Simulation summary

NbMnP2 (P-3m1, #164) was studied in MACE-MPA-0 (machine-learned potential), where its energy of formation equals -0.75 eV/atom.